Computed values

According to r2SCAN+rVV10, a neutral O atom on As's site in clean GaAs(001)(2×4)-β2 (cell cross-section 2.55 nm² parallel to the surface) (remark: this method missed its lab check; includes a rearrangement of the surface; the dopant has lost some of that site's bonds) has a seventh-to-top-layer segregation energy, negative if favorable of -0.49 eV, a segregation energy from the seventh atomic layer to the third atomic layer (a fourfold site) (negative if favourable) of -0.54 eV, a segregation energy from the seventh atomic layer to the third atomic layer (a threefold site next to one anion) (negative if favourable) of -1.25 eV and an E_seg (layer 7 → layer 5), negative if favorable of -0.31 eV.